With r2SCAN+U, we obtain for Cr2Ti2O7 (space group P-1) a K0 of 196 GPa.